DFT results

Formula; Symmetry; System; Functional; Surface energy γ [J m-2]
SrCuInSe3(001) slab; P21/m, no. 11; film 17.0 angstroms in thickness; HSE06 hybrid DFT; 0.34